Simulation summary

We ran PBEsol on the (010) surface of CuTiGe (space group Pnma, No. 62) (9.5-Å-thick slab) and found that its density of states within about 0.2 eV of the Fermi energy is 0.729 states/eV per atom.

We ran HSEsol on the (001) surface of NbNi2 (space group I4/mmm) (11.7 Å film) and found that its density of states within about 0.2 eV of the Fermi energy is 0.393 states/eV per atom.

When the (010) surface of TaW3 (space group Immm, No. 71) (9.0-Å-thick slab) is calculated with rMS-RPBEl, the density of states within about 0.2 eV of the Fermi energy is 0.672 states/eV per atom.

When Mg5Ni (space group P4/mmm, No. 123) is calculated with HSE06, the density of states within about 0.2 eV of the Fermi energy is 0.313 states/eV per atom.

When the (10-11) surface of Pt6Zn8Al (space group R-3, No. 148) (11.7-Å-thick slab) is calculated with optPBE-vdW, the density of states within about 0.2 eV of the Fermi energy is 0.363 states/eV per atom.

We ran HSE06 on a (110) film of WIr2Ga (about 10 Å thick, with Al for the outermost Ga) and found that its density of states within about 0.2 eV of the Fermi energy is 0.454 states/eV per atom.

When the (10-10) surface of NiAs-type CoS (space group P63/mmc) (14.3 Å film) is calculated with MS-PBEl, the density of states within about 0.2 eV of the Fermi energy is 0.551 states/eV per atom.

When the (010) surface of Ag5Cu4 (space group Fmm2, No. 42) (17.6-Å-thick slab) is calculated with SCAN+rVV10, the density of states within about 0.2 eV of the Fermi energy is 0.252 states/eV per atom.

We ran PBEsol on the (100) surface of TiMo8 (space group C2/m, No. 12) (12.0-Å-thick slab) and found that its density of states within about 0.2 eV of the Fermi energy is 0.643 states/eV per atom.

We ran AM05 on the (11-20) surface of Ti4SnBiN2 (space group P-6m2, No. 187) (6.4-Å-thick slab) and found that its density of states within about 0.2 eV of the Fermi energy is 0.671 states/eV per atom.

When Co2PdSi2 (space group P4/mbm, No. 127) is calculated with r²SCAN, the density of states within about 0.2 eV of the Fermi energy is 0.512 states/eV per atom.

We ran HSE06 on the (101) surface of LaY2Sc2 (space group P4/mbm) (11.5 Å film) and found that its density of states within about 0.2 eV of the Fermi energy is 0.961 states/eV per atom.

We ran r²SCAN on the (0001) surface of Sr3MnN3 (space group P63/m, No. 176) (13.0-Å-thick slab) and found that its density of states within about 0.2 eV of the Fermi energy is 0.260 states/eV per atom, its electron spin polarization in an energy window around EF is 82.27 % and its largest atomic spin magnetic moment is 1.734 μB.

When the (100) surface of Fe7Ga3 (space group C2/m) (12.7 Å film) is calculated with HSE06, the density of states within about 0.2 eV of the Fermi energy is 0.397 states/eV per atom, the electron spin polarization in an energy window around EF is -30.68 % and the largest atomic spin magnetic moment is 3.220 μB.

When a sheet of TaWS3Se (space group Pm, No. 6) (3 ML) is calculated with r²SCAN, the density of states within about 0.2 eV of the Fermi energy is 0.353 states/eV per atom.

We ran HSE06 on a (010) film of MoRuNi (approximately 8 Å thick, indexed in the ordered unit cell, with Co on the outermost Ni sites) and found that its density of states within about 0.2 eV of the Fermi energy is 0.513 states/eV per atom, its electron spin polarization in an energy window around EF is -3.48 % and its largest atomic spin magnetic moment is 2.043 μB.

When the (010) surface of TaPt5 (space group C2/m, No. 12) (7.8-Å-thick slab) is calculated with mBEEF, the density of states within about 0.2 eV of the Fermi energy is 0.708 states/eV per atom.

We ran r²SCAN on the (010) surface of ScPdAu4 (space group C2/m, No. 12) (8.6-Å-thick slab) and found that its density of states within about 0.2 eV of the Fermi energy is 0.495 states/eV per atom.

We ran PBEsol on Sc4Au3In (space group R-3m, No. 166) and found that its density of states within about 0.2 eV of the Fermi energy is 0.814 states/eV per atom, its modulus of rigidity (Hill average) is 34.40 GPa, its VRH Young's modulus is 93.00 GPa, its C11 is 161.4 GPa, its C12 is 87.75 GPa and its C13 is 66.98 GPa.

We ran r²SCAN on a (10-10) film of SrPtZn (approximately 12 Å thick, indexed in the ordered unit cell, with Ca on the outermost Sr sites) (remark: doubtful) and found that its density of states within about 0.2 eV of the Fermi energy is 0.308 states/eV per atom.

When the (10-10) surface of RuCo3 (space group P-3m1, No. 164) (4.4-Å-thick slab) is calculated with HSEsol, the density of states within about 0.2 eV of the Fermi energy is 0.389 states/eV per atom, the electron spin polarization in an energy window around EF is -23.57 % and the largest atomic spin magnetic moment is 2.189 μB.

We ran PBEsol on the (10-10) surface of YbAuSb (space group P63mc, No. 186) (4.0-Å-thick slab) (remark: doubtful: the average over energy may be far from the value at the Fermi level itself, and can even change the other way) and found that its density of states within about 0.2 eV of the Fermi energy is 1.679 states/eV per atom.

When a (110) film of Ta4WRu (thickness ~9 Å, Co replacing the outermost Ru atoms) is calculated with r²SCAN (remark: doubtful), the density of states within about 0.2 eV of the Fermi energy is 0.670 states/eV per atom.

We ran AM05 on the (010) surface of Au4CuGa (space group Cmmm, No. 65) (10.9-Å-thick slab) and found that its density of states within about 0.2 eV of the Fermi energy is 0.348 states/eV per atom.